gas-phase abstraction pathway from Hf(CH₃O)₄ + NH₂ to Hf(CH₃O)₃(HCHO) + NH₃
functional: transition-state theory with Eckart tunneling on PBE0-D3(BJ)//ωB97X-D3(BJ)
remark: not checked against measurements; overstated, as the saddle lies below the reactants
log10 k at 100 °C (high-pressure limit, k in cm³ molecule⁻¹ s⁻¹): -10.4
log10 k at 200 °C (high-pressure limit, k in cm³ molecule⁻¹ s⁻¹): -11.0
log10 k at 300 °C (high-pressure limit, k in cm³ molecule⁻¹ s⁻¹): -11.3
log10 k at 400 °C (high-pressure limit, k in cm³ molecule⁻¹ s⁻¹): -11.5

aqueous Si-O scission with HF₂⁻ as the etching species (SiF₃-OSiH₃ cluster for SiO₂), plus 4 explicit H2O, etchant conc. 1 M, proceeding associatively
functional: ωB97M-V/SMD//B3LYP-D4
remark: this method missed its lab check
relative Gibbs energy of the post-reaction complex (25 °C, separated reactants as zero): -45.9 kJ/mol

TaP [I4₁md, No. 109], unsupported nanowire of diameter 1.57 nm with its axis along [110], made, modeled as a periodic Ta₂₉P₂₉ cell of 58 atoms
functional: RPBE on rescaled r²SCAN geometries
remark: partly reconstructed from the ideal cut
highest atom-resolved magnetic moment: 0.47 Bohr magnetons
lowest signed atom-resolved magnetic moment (positive along the largest moment): -0.02 Bohr magnetons
net magnetic moment per 58-atom cell (sum of atomic moments): 1.61 Bohr magnetons

interstitial F in the subsurface region of the Ru/Si-terminated CsCl-type RuSi(110) surface, F adlayer at 9.6 at./nm² (7 at./cell), most weakly held atom buried at its energetically preferred site no more than 2.15 Å down, rest of the layer still on the surface
functional: BEEF-vdW on rescaled rev-vdW-DF2 geometries
remark: the same calculation in rev-vdW-DF2 missed its lab check on pure metals; a host atom moved far off its site; metastable, as a structure with a displaced host atom lies over 1 eV lower; reference state: metastable, as a structure with another adatom moved lies lower
energy relative to adsorbed F: 3.72 eV